Computed values

Ga2AlSb3 [Imm2] by HSE06@PBE => calculated smallest valence-to-conduction band gap at the same k-point 1.144 eV
PtAsBr [P3m1], sheet, number of layers: 2 by GGA-PBEsol => calculated smallest valence-to-conduction band gap at the same k-point 1.304 eV
Ga2PAs [P3m1], (11-20) surface, thickness t = 3.9 Å by GLLB-SC => calculated smallest valence-to-conduction band gap at the same k-point 3.183 eV [observed: GaP0.5As0.5 (alloy, F-43m): smallest direct gap 2.04 eV (polycrystal, 1e+17 carriers per cm³, 300 K, electroreflectance)]
β-Ge3N4 by RPBE+D3 => calculated smallest valence-to-conduction band gap at the same k-point 2.231 eV